crystal, symmetry, method, result
V6BiP, F4132, r²SCAN, G-modulus 97 GPa; elastic modulus (E) 248 GPa
ScNbFe2SiP, P4/nmm, r²SCAN, bulk modulus 159 GPa